KOsOCl4 [C2/m] | HSE06+D3(BJ) | mean density of states in a window of roughly ±0.2 eV centred on EF 0.403 states/eV per atom | DOS spin polarization near EF -70.59 %
(010)-oriented Cu2GeSeTe2 surface [Imm2], 12.3 Å film | PBEsol (remark: doubtful) | mean density of states in a window of roughly ±0.2 eV centred on EF 0.298 states/eV per atom
ScPt3Al2 [P63/mmc], (10-10) surface, 11.1 Å film | LDA | mean density of states in a window of roughly ±0.2 eV centred on EF 0.540 states/eV per atom
SrAgCu, (11-20) film, about 11 Å thick, with Au for the outermost Ag | LDA (remark: doubtful) | mean density of states in a window of roughly ±0.2 eV centred on EF 0.408 states/eV per atom